First-principles data

compound & space group & case & functional & remark & result & observed \\
\hline
TlAlF4 & P4/mmm & - & r2SCAN+rVV10 & - & density 6.19 g/cm³; energy above competing phases 10 meV/atom; cohesive energy 4.89 eV/atom & density 6.09 g/cm³ (tetragonal) \\
NaPbF3 & R3c & - & a switching path (energies and Berry phases in r2SCAN) & - & ideal switching field 16.5 MV/cm & - \\
Cu2MgSiSe4 & I-4 & - & the Wannier-Mott model (on r2SCAN's masses and permittivity) & - & radius of the exciton by the Wannier-Mott model 28.1 Å; binding energy of the exciton by the Wannier-Mott model 0.036 eV & - \\
BiGaO3 & Pm & - & DD-r2SCANH with spin-orbit coupling & - & calculated band gap 3.6 eV & - \\
tetragonal Ga2RuLi & P4/mmm, No. 123 & - & linear response in PBEsol & - & electron-phonon coupling λ 0.26 & - \\
trigonal Rb2CsCl3 & P-3m1, No. 164 & - & r2SCAN & - & density 3.52 g/cm³; cohesive energy 3.22 eV/atom & - \\
AuI & I41/amd & - & r2SCAN+rVV10 & - & density 7.88 g/cm³; energy above competing phases 56 meV/atom; cohesive energy 2.61 eV/atom & AuI (P42/ncm): cohesive energy 117.4 kcal/mol (298 K); AuI (tetragonal, P42/ncm): density 8.25 g/cm³ \\
Sc3ZnC & Pm-3m & - & LDA & - & volume 17 Å³ per atom & - \\
TeO3 & R-3c & - & r2SCAN & - & electronic permittivity 4.53 & - \\
orthorhombic Pt2NiTa & Pmmn, No. 59 & - & r2SCAN+rVV10 & - & formation energy -0.7 eV per atom & - \\
orthorhombic BPN2 & Pmn21, No. 31 & temperature: 300, bands: hse06, carriers: holes, doping: 19 & phonons at Γ and the response to a field (r2SCAN) & - & static permittivity, as AMSET was given it 8.4; polar phonon's effective energy 106 meV & - \\
tetragonal Zn4NaP3 & P4/mmm, No. 123 & - & rev-vdW-DF2 & - & net magnetic moment 0.0 μB per atom & - \\
CaLa2Sn & P4/mmm & - & r2SCAN & - & formation energy -0.5 eV per atom & - \\
Li3S & P63/m & - & r2SCAN & - & formation energy -1.0 eV per atom & - \\
CsSiPTe & C2/m & - & r2SCAN+rVV10 & - & volume 35 Å³ per atom & - \\
tetragonal ScBa2HO3 & I4mm, No. 107 & - & r2SCAN & - & calculated band gap 4.1 eV & - \\
LuSF & Pnma & temperature: 300 & r2SCAN & - & share of the heat-carrying phonons' scattering that is by four-phonon collisions at 300 K by the Boltzmann equation in r2SCAN 4 %; free path beyond which half of the heat is carried at 300 K by the Boltzmann equation in r2SCAN 34.7 nm & - \\
orthorhombic Ti3Nd2O9 & Pnma, No. 62 & - & r2SCAN & without LO-TO splitting & highest zone-center phonon frequency 855 cm⁻¹ & - \\
tetragonal LiBF4 & I-4, No. 82 & - & r2SCAN+rVV10 & - & lowest optical vibration at Γ 72 cm⁻¹; highest vibration at Γ, with the longitudinal shift 1156 cm⁻¹; mean frequency of the polar vibrations 178 cm⁻¹ & - \\
triclinic SbNTeO7 & P1, No. 1 & - & r2SCAN+D4 & - & formation energy -0.9 eV per atom & - \\
cubic Ac4Sb3Br & Pm-3m, No. 221 & - & r2SCAN+rVV10 & - & net magnetic moment 0.0 μB per atom & - \\
K2GeF6 & P-3m1 & - & r2SCAN & - & density 3.50 g/cm³; energy above competing phases -67 meV/atom; cohesive energy 4.21 eV/atom & density 3.32 g/cm³ \\
Li9Cu5Si5 & R3m & - & r2SCAN & - & volume 12 Å³ per atom & - \\
YB12 & Fm-3m & - & r2SCAN & - & spin polarisation of the current, negative for the minority spin 0.0 %; lowest plasma frequency of any direction 5.32 eV; highest plasma frequency of any direction 5.32 eV; resistivity times mean free path 18.6 10⁻¹⁶ Ω m²; resistivity times mean free path, along the best axis 18.6 10⁻¹⁶ Ω m²; resistivity times mean free path, along the worst axis 18.6 10⁻¹⁶ Ω m² & - \\
LiV3Au2H4 & P4/mmm & - & r2SCAN & - & net magnetic moment 0.0 μB per atom & - \\
monoclinic W2ScLuN6 & Cm, No. 8 & - & r2SCAN+rVV10 & - & volume 11 Å³ per atom & - \\
RbAlBr3 & P21/c & window: 120 400 & r2SCAN & - & strongest Raman line between 120 and 400 cm⁻¹ 171 cm⁻¹; scattering efficiency of the strongest Raman line between 120 and 400 cm⁻¹ 142.1 10⁻⁹ per cm and steradian; scattering efficiency of all the Raman lines between 120 and 400 cm⁻¹, longitudinal ones aside 154.5 10⁻⁹ per cm and steradian; share of the strongest Raman line between 120 and 400 cm⁻¹ in the spectrum's area 38 %; highest vibration at Γ, without the longitudinal shift 472 cm⁻¹ & - \\
Al4As2O9 & Pbam & - & DD-r2SCANH with spin-orbit coupling & - & excess of the least direct gap over the band gap by DD-r2SCANH 0.07 eV & - \\
RbWO3 & Pm-3m & - & r2SCAN & - & volume 12 Å³ per atom & - \\
rhombohedral Au2Ba4Li & R-3m, No. 166 & - & r2SCAN & - & volume 47 Å³ per atom & - \\
Ni2BeZn2 & I4/mmm & - & r2SCAN & - & phonon-limited resistivity at 300 K along the best direction in r2SCAN 4.64 μΩ cm; ratio of the highest to the lowest resistivity by direction in r2SCAN 1.38; phonon-limited resistivity at 77 K by Ziman's formula in r2SCAN 0.75 μΩ cm; rise of the phonon-limited resistivity with temperature at 300 K 0.38 % per K; Drude lifetime of the electrons at 300 K in r2SCAN 20.6 fs; plasma energy in r2SCAN 6.47 eV & - \\
hexagonal YLa5 & P63/mmc, No. 194 & - & r2SCAN & - & volume 36 Å³ per atom & - \\